ordered In0.5Al0.5N(010) [No. 33], 6.6 Å slab by AM05 → ionization potential 5.33 eV
Al2GaP2As(010) [No. 44], 7.8 Å slab by r2SCAN meta-GGA → ionization potential 5.70 eV
Ga2AsBi(110) [No. 122], 19.1 Å slab by DFT-LDA → ionization potential 4.62 eV
dehydroxylated pyrophyllite (Al2Si4O11), free-standing 2D crystal, 1-layer-thick film by TASK → ionization potential 7.27 eV
BaZn2Sb2(010) [No. 62], 6.7 Å slab by r2SCAN meta-GGA → ionization potential 4.07 eV
CaMgGe(001) [No. 62], 8.3 Å slab by HSE06 hybrid DFT → ionization potential 2.73 eV
FrK2NbO4(100) [No. 121], 9.7 Å slab by HSE06 hybrid DFT → ionization potential 6.26 eV
NaAg2TlSe2(11-20) [No. 164], 4.5 Å slab by r2SCAN meta-GGA → ionization potential 4.40 eV
zirconium ditelluride (ZrTe2) [No. 12], (010) facet, 3.9 Å slab by vdW-DF3-opt1 → ionization potential 5.11 eV
ZrSn3Se8 [No. 10], free-standing 2D crystal, 2-layer-thick film by r2SCAN+D3(BJ) → ionization potential 6.20 eV
Sb2SeTe2 [No. 2], free-standing 2D crystal, 1-layer-thick film by MS1 → ionization potential 5.10 eV
TaMoReS6, neutral vacancy on the sulfur sublattice (next to 1 Re and 2 Ta) in a sheet, supercell size: 27 atoms by r2SCAN meta-GGA → ionization potential 5.73 eV